Calculated properties

We ran r2SCAN+rVV10 on the (001) BaSeS2 surface (space group #113) and found that its E_surf is 0.59 J m⁻².